First-principles data

Compound, Space group, System, Theory, Remark, Result
bixbyite In2O3, Ia-3, "Er on In's site, C2-symmetric In site, charge +2, no free-carrier scattering, 1e20 defects/cm³", HSE06 (partly with r2SCAN force constants) + T-matrix and Boltzmann transport, the same calculation in r2SCAN missed its lab check on dopants that give free carriers, lattice thermal conductivity at 300 K (with only the defect's mass change) 12.4 W/(m K)
corundum-type gallium oxide, -, "nickel atom occupying a gallium lattice site (NiGa), defect conc. 1E20/cm3, q = -1, 2 unpaired e⁻, directional avg., excl. free-carrier scattering", HSE06 (partly with r2SCAN force constants) + T-matrix and Boltzmann transport, the same calculation in r2SCAN missed its lab check on dopants that give free carriers; the defect's scattering is probably a little low; leaves out scattering by the defect's spin or reorientation, lattice thermal conductivity at 300 K (with only the defect's force-constant change) 14.5 W/(m K)
aluminum nitride (AlN), -, "titanium interstitial (Ti_i), defect conc. 1E20/cm3, q = +2, 2 unpaired e⁻, excl. free-carrier scattering", PBEsol (partly with r2SCAN force constants) + T-matrix and Boltzmann transport, the same calculation in r2SCAN missed its lab check on dopants that give free carriers; the defect's scattering is probably a little low; leaves out scattering by the defect's spin or reorientation, lattice thermal conductivity at 300 K (perpendicular to c) 141 W/(m K); lattice thermal conductivity at 300 K (along c) 117 W/(m K)
zinc selenide (ZnSe), -, "iron interstitial (Fe_i), charge state +1, 3 unpaired electrons, free-carrier scattering neglected", PBEsol (partly with r2SCAN force constants) + T-matrix and Boltzmann transport, the same calculation in r2SCAN missed its lab check on dopants that give free carriers; the defect's scattering is probably a little low; leaves out scattering by the defect's spin or reorientation, lattice thermal conductivity at 300 K (1e17 defects/cm³) 18.1 W/(m K); lattice thermal conductivity at 300 K (1e18 defects/cm³) 18.0 W/(m K); lattice thermal conductivity at 300 K (1e19 defects/cm³) 16.8 W/(m K); lattice thermal conductivity at 300 K (1e20 defects/cm³) 12.2 W/(m K); lattice thermal conductivity at 300 K (1e21 defects/cm³) 5.62 W/(m K)